GaBP<sub>2</sub> [P3m1, No. 156], ε<sub>biax</sub> = +3% in the (0001) plane by PBEsol => B<sub>0</sub> 91 GPa